Simulation summary

r2SCAN predicts that scandium iron arsenide (Sc6FeAs2) (space group P-62m) has a magnetic moment per atom of 0.06 Bohr magnetons per atom.
r2SCAN predicts that Sr2OTe (space group P4/nmm) has a formation energy from the elements of -2.25 eV/atom.
r²SCAN+U gives NdFeGe2O7 (space group P21/c) a D_calc of 5.47 g/cm3 and a signed distance to the hull of all other phases (positive above) of -2 meV/atom.
anisotropic Eliashberg theory in r²SCAN gives Nb6PdPt intermetallic (space group Pm-3) a Tc within anisotropic Migdal-Eliashberg theory at the r2SCAN level of 11.7 K.